Simulation summary

| formula | symmetry | case | theory | calculated band gap [eV] | lab value |
|---|---|---|---|---|---|
| α-molybdenum diboride | P6/mmm, #191 | under 15 GPa | PBE | 0.00 | MoB2 (hexagonal, P6/mmm) at ambient pressure: band gap = 0 eV (metallic, no gap) |